Calculated properties

Rb2CuRhCl6 (P-3m1, No. 164) was studied in r²SCAN+rVV10, where its mass density equals 3.79 g cm⁻³, its energy relative to competing phases equals 12 meV/atom and its cohesion energy equals 3.40 eV/atom.
Cu2HgTeI2 (Cmc2_1, No. 36) was studied in r²SCAN+rVV10, where its mass density equals 6.65 g cm⁻³, its energy relative to competing phases equals 34 meV/atom and its cohesion energy equals 2.58 eV/atom.
Mg2AlB6 (P6/mmm) was studied in DFT-r2SCAN, where its mass density equals 2.84 g cm⁻³, its energy relative to competing phases equals 0 meV/atom, its cohesion energy equals 5.09 eV/atom and its density of states at the Fermi energy equals 0.14 per eV per atom.
Within DFT-r2SCAN, LiCa4Rh3H12 (Im-3m, No. 229) is found to have a mass density of 4.16 g cm⁻³, an energy relative to competing phases of 17 meV/atom, a cohesion energy of 3.34 eV/atom and a density of states at the Fermi energy of 0.23 per eV per atom.
Within DFT-r2SCAN, HfZr2Co (Cmcm, No. 63) is found to have a mass density of 8.87 g cm⁻³, an energy relative to competing phases of 61 meV/atom, a cohesion energy of 5.76 eV/atom and a density of states at the Fermi energy of 0.79 per eV per atom.
BaCu2P2 (I4/mmm, No. 139) was studied in r²SCAN+rVV10, where its mass density equals 5.72 g cm⁻³, its energy relative to competing phases equals 22 meV/atom, its cohesion energy equals 4.17 eV/atom and its density of states at the Fermi energy equals 0.50 per eV per atom.
Within r²SCAN+rVV10, Tl2Mo2O7 (P-1, No. 2) is found to have a mass density of 6.63 g cm⁻³, an energy relative to competing phases of -2 meV/atom and a cohesion energy of 5.19 eV/atom.
ordered PdHg0.5Cd0.5 (I4/mmm, No. 139) was studied in DFT-r2SCAN, where its mass density equals 12.71 g cm⁻³, its cohesion energy equals 2.79 eV/atom and its density of states at the Fermi energy equals 0.229 per eV per atom.
Within optB86b-vdW, CaYSe4 (P4mm, No. 99) is found to have a mass density of 5.33 g cm⁻³, an energy relative to competing phases of 66 meV/atom and a density of states at the Fermi energy of 0.38 per eV per atom.
Within DFT-r2SCAN, orthorhombic perovskite neodymium indate is found to have a mass density of 7.45 g cm⁻³ and an energy relative to competing phases of -21 meV/atom.
TlScO2 (P6_3/mmc, No. 194) was studied in DFT-r2SCAN, where its mass density equals 8.03 g cm⁻³, its energy relative to competing phases equals 101 meV/atom and its cohesion energy equals 5.51 eV/atom.
Within DFT-r2SCAN, Ba2Ni2S (P6_3/mmc, No. 194) is found to have a mass density of 5.44 g cm⁻³, an energy relative to competing phases of 176 meV/atom, a cohesion energy of 4.07 eV/atom and a density of states at the Fermi energy of 0.07 per eV per atom.
KAgCdAs4 (I-4m2, No. 119) was studied in DFT-r2SCAN, where its mass density equals 4.78 g cm⁻³, its energy relative to competing phases equals 165 meV/atom, its cohesion energy equals 2.44 eV/atom and its density of states at the Fermi energy equals 0.29 per eV per atom.
Within DFT-r2SCAN, perovskite CaNbO3 is found to have a mass density of 4.92 g cm⁻³, an energy relative to competing phases of 62 meV/atom, a cohesion energy of 6.47 eV/atom and a density of states at the Fermi energy of 0.33 per eV per atom.
alpha-germanium monosulfide was studied in DFT-PBEsol, where its mass density equals 4.44 g cm⁻³. In experiments on it, the density is 4.24 g/cm³ (orthorhombic).
Within DFT-PBE, BaPtGa (Pnma, No. 62) is found to have a mass density of 8.33 g cm⁻³, an energy relative to competing phases of 11 meV/atom, a cohesion energy of 4.08 eV/atom and a density of states at the Fermi energy of 0.62 per eV per atom.